MgAl₂O₄ spinel in Fd-3m by derived from the RPA on formation and cohesion (on r2SCAN's orbitals) → formation energy per O atom by the RPA -5.88 eV
TiGeRuO₆ in Pc by DFT-r2SCAN → energy of formation -2.1 eV/atom
ScHfPt₆ in R-3m by DFT-r2SCAN → volume 16 Å³/atom
Sb₂Si₃S₆ in I-43m by DFT-r2SCAN → electronic permittivity by r2SCAN 6.09